- orthorhombic PbCdBr₄ in P2₁2₁2₁: r2SCAN+rVV10 shear modulus G 8 GPa, Young's modulus 21 GPa
- orthorhombic AcAlP₂ in Pnma: r2SCAN volume 24.2 Å^3/atom
- MoSb2S in P-1, (001) surface, sites: 1: RPA, on RPBE's structures adsorption energy ΔE_ads of H at the random-phase approximation (RPA) level -0.04 eV, ΔE_ads of OH at the RPA level -0.11 eV, atomic hydrogen adsorption energy minus OH adsorption energy within the random-phase approximation (RPA) 0.07 eV
- Ti6Ru7Be in R-3, (3-2-12) surface: r2SCAN work function φ 4.51 eV